DFT results

Calculations on an O atom (neighbours Ga at 1.84 Å (which has 4 O), Zn at 1.86 Å (4 O), In at 2.21 Å (6 O); 2.34 Å from the defect) at an O vacancy holding one H (charge +1; as H on metal; the missing O was bonded to 1 In and 2 Ga; nearest metals Ga at 1.9 Å, Ga at 2.1 Å, In at 2.3 Å, Zn at 2.8 Å and Zn at 3.1 Å) in InGaZnO4 in the amorphous phase with LAK ΔSCF on r2SCAN geometries (remark: not checked against measurements; a learned potential made the glass; includes a lasting rearrangement of the glass; without the cell's charged background, about 0.2 eV higher per unit of positive charge) yield an O 1s chemical shift in binding energy, referenced to the average of all O sites in the defect-free film of -0.03 eV.